Computed values

## S4SeZn5 (I-4m2, no. 119), n-type carriers
r2SCAN + SOC results
Seebeck coefficient at 600 K (doping 1e+18 per cm³): -368 μV/K
Seebeck coefficient at 600 K (doping 1e+19 per cm³): -182 μV/K
Seebeck coefficient at 600 K (doping 1e+20 per cm³): -58 μV/K

## NaGaO2 (Pna21)
r2SCAN results
rms displacement at 298 K (O, a): 0.102 Å
rms displacement at 298 K (O, b): 0.089 Å
rms displacement at 298 K (O, c): 0.102 Å

## MnSnO4 (manganese tin oxide) (Cmmm, no. 65)
r2SCAN+U and PBEsol+U results
strongest infrared line: 422 cm-1
strongest infrared line's intensity: 2406 km/mol
total infrared intensity: 6639 km/mol
highest polar longitudinal frequency: 778 cm-1

## KAlF4 (potassium aluminum fluoride) (P21/m, no. 11)
r2SCAN results
electronic permittivity: 1.89
ionic permittivity: 3.02
refractive index: 1.37
birefringence: 0.011
reflectance below the gap: 0.025
electronic polarisability: 4.45 Å³ per formula unit

## BaY2O4 (barium yttrium oxide) (Pnma, no. 62), n-type carriers
HSE06 + SOC results
Seebeck coefficient at 600 K (doping 1e+18 per cm³): -541 μV/K
Seebeck coefficient at 600 K (doping 1e+19 per cm³): -345 μV/K
Seebeck coefficient at 600 K (doping 1e+20 per cm³): -162 μV/K
Seebeck coefficient at 600 K (doping 1e+21 per cm³): -37 μV/K

## Ca3MgSe4 (calcium magnesium selenide) (P4/mmm, no. 123)
r2SCAN+rVV10 results
highest phonon frequency: 293 cm-1
highest longitudinal phonon frequency at gamma: 293 cm-1
mean phonon frequency: 153 cm-1
Debye temperature of the mean phonon frequency: 294 K
widest phonon gap: 0 cm-1
zero point energy: 28.5 meV/atom

## K2IrH7 (potassium iridium hydride) (C2/c, no. 15)
r2SCAN results
formation energy: -0.37 eV per atom

## TlCuHfSe3 (thallium copper hafnium selenide) (Cmcm, no. 63)
r2SCAN + SOC results
remark: The undoped crystal's own electrons and holes change the coefficient by 10 μV/K or more up to 10¹⁸ per cm³ at 600 K and up to 10¹⁹ at 900 K, and the second set's often at heavier doping and lower temperature too. Those values hang on the gap, and on giving electrons and holes the same relaxation time. r2SCAN usually makes a gap too narrow. HSE06 gives these bands a gap of 1.19 eV
undoped conductivity over relaxation time (a, 600 K): 0.035 ×10¹⁸ per Ω m s
undoped conductivity over relaxation time (a, 900 K): 0.55 ×10¹⁸ per Ω m s
undoped conductivity over relaxation time (b, 600 K): 0.00079 ×10¹⁸ per Ω m s
undoped conductivity over relaxation time (b, 900 K): 0.015 ×10¹⁸ per Ω m s
undoped conductivity over relaxation time (c, 600 K): 0.0074 ×10¹⁸ per Ω m s
undoped conductivity over relaxation time (c, 900 K): 0.12 ×10¹⁸ per Ω m s